Simulation summary

[PET-OMat-S+D3(BJ) (machine-learned potential)] ordered GaAs0.5P0.5 in P-4m2, no. 115, superlattice, 3/3 stacking: Debye temperature from elastic constants = 361.2 K